Within rigid-ion Morse (force field), SnZn2GeO6 (space group R3) (+0.8% biaxial strain in the (0001) plane) is found to have an energy relative to the unstrained cell of 1.577 meV/atom and a mean in-plane stress, positive in tension of 3.076 GPa.

Nb2CaBaO6 (space group P4/mmm) (-3% biaxial strain in the (001) plane) was studied in PBEsol, where its energy relative to the unstrained cell equals 32.73 meV/atom and its mean in-plane stress, positive in tension equals -14.41 GPa.

Within PBEsol, an atomically thin sheet of ordered In0.5Ga0.5S (+1.5% biaxial strain in its plane) is found to have an energy relative to the unstrained cell of 3.292 meV/atom and a mean in-plane stress, positive in tension of 1.299 N/m.

Within r²SCAN+D3(BJ), Mg2CdZnSe4 (space group Pm) (-1% uniaxial strain along [100]) is found to have an energy relative to the unstrained cell of 0.552 meV/atom and a uniaxial stress, positive in tension of -0.683 GPa.

Within PET-OMAD-S (machine-learned potential), ZrHfBa2P4 (space group P4mm) (+2% biaxial strain in the (001) plane) is found to have an energy relative to the unstrained cell of 8.944 meV/atom and a mean in-plane stress, positive in tension of 2.555 GPa.

Within r²SCAN, FeRuTe2Se2 (space group P2/m) (+1% biaxial strain in the (100) plane) (remark: doubtful) is found to have an energy relative to the unstrained cell of 2.763 meV/atom and a mean in-plane stress, positive in tension of 2.274 GPa.

Within PBE, Si7C3 (space group R3m) (-1.5% biaxial strain in the (0001) plane) (remark: doubtful) is found to have an energy relative to the unstrained cell of 3.511 meV/atom.

Within PBE+D3, Ga3AsSb2 (space group P3m1) (+1% biaxial strain in the (0001) plane) is found to have an energy relative to the unstrained cell of 1.785 meV/atom and a mean in-plane stress, positive in tension of 1.092 GPa.